Computed values

Compound & Space group & Functional & Calculated widest band gap in the vicinity of the Fermi level [eV] & Calculated energy gap between occupied and unoccupied states [eV] \\
\hline
ordered Sr$_{0.5}$Ca$_{0.5}$O & R$\bar{3}$m, rhombohedral & HSE06 & 4.926 & 4.926 \\